Calculations on ZrMoO4 [I41/amd] (start: r²SCAN) with DFT (r2SCAN) yield a band gap of the r2SCAN starting point for G0W0 of 1.74 eV.